* AlInV2O8 [C2/m]: DFT-r2SCAN bulk modulus B 105 GPa
* Na2AlGaS4 [I-4]: PET-OMAD-S (machine-learned potential) bulk modulus B 35 GPa
* Ba3Sc4O9 [R-3]: MACE-MPA-0 (machine-learned potential) bulk modulus B 120 GPa
* Au2MgSiSe2Te2 [C2]: PET-OMAD-S+D3(BJ) (machine-learned potential) bulk modulus B 39 GPa
* SnGeSi8C2 [Cm]: DFT-PBEsol bulk modulus B 88 GPa
* Sc3Ir2In [P4/mmm]: DFT-PBEsol bulk modulus B 109 GPa
* Nb3Cu2 [I4/mmm]: DFT-PBEsol bulk modulus B 177 GPa
* copper gallium diselenide [P42/m]: DFT-r2SCAN bulk modulus B 11 GPa [experimental value: CuGaSe2 (chalcopyrite, I-42d): bulk modulus = 71 GPa]